At the r2SCAN level, a (010) surface slab of cobalt ditelluride (CoTe₂) (about 9 Å thick, with Se for the outermost Te) shows an electron work function of 5.13 eV. At the PBEsol level, the (100) surface plane of orthorhombic WTi in Cmmm (7.8 Å film) shows an electron work function of 3.85 eV. According to PBEsol, the (010) surface of FeCoB in Ima2 (5.0 Å film) has an electron work function of 3.97 eV. At the LDA level, the (100) surface plane of C11b AlCr₂ in I4/mmm (4.4 Å film) (remark: doubtful) shows an electron work function of 3.89 eV. At the PBEsol level, the (112̄0) surface plane of rhombohedral PtRh in R3̄m (5.4 Å film) shows an electron work function of 5.20 eV. According to r2SCAN, the (110) surface of TaTe4 in P4/mcc (9.2 Å film) has an electron work function of 4.12 eV. At the rev-vdW-DF2 level, the (100) surface of LaRhSi3 in I4mm (4.2 Å film) shows an electron work function of 4.32 eV. At the vdW-DF-cx level, a 2D form of vulcanite (cupric telluride) in Pmmn (1 layer) shows an electron work function of 4.41 eV.